Computed values

| crystal | space group | theory | density [g/cm³] | mean distance to the nearest neighbour [Å] | lattice constant a [Å] | lattice constant c [Å] | mean distance from the Ru site to its first shell of neighbours [Å] |
|---|---|---|---|---|---|---|---|
| RuCuC5N6O | I4mm | r2SCAN | 1.825 | 1.259 | 7.274 | 11.17 | 1.771 |